We ran transition-state theory on r²SCAN+rVV10 on the reaction O-H* + HfCp(NMe2)3 → O-Hf(NMe2)3* + CpH (HfCp(NMe2)3 = (cyclopentadienyl)tris(dimethylamido)hafnium) on a-SiO₂ (4.1 OH/nm²) (cell footprint 1.45 nm², gas pressure set to 10 Pa) (remark: this method missed its lab check on sticking probabilities; a lower path may exist; includes a surface proton's move; one patch of a glass that a learned potential made; the slab has a lower form; with estimated vibrations) and found that its log10 of the net turnover frequency in s⁻¹ at 150 °C, neglecting competing reactions is -8.7, its log10 of the net turnover frequency in s⁻¹ at 250 °C, neglecting competing reactions is -8.0, its log10 of the net turnover frequency in s⁻¹ at 350 °C, neglecting competing reactions is -7.5 and its log10 of the net turnover frequency in s⁻¹ at 450 °C, neglecting competing reactions is -7.1.